Calculated properties

AlGaP2 (space group P-4m2), 1 + 1 superlattice by GGA-PBEsol => ΘD (elastic) 466.4 K